1. NOPZr2 (Pnma): r²SCAN+rVV10 formation enthalpy -2.29 eV per atom
2. Co3O2(TeO3) (P-1): r²SCAN+U+rVV10 magnetic moment per atom 0.08 μB/atom
3. Zr2GeN4 (Pbam): r²SCAN formation enthalpy -1.11 eV per atom
4. GaSe (Pbca): G₀W₀@r²SCAN, before the exciton calculated G0W0 band gap without excitonic effects 2.32 eV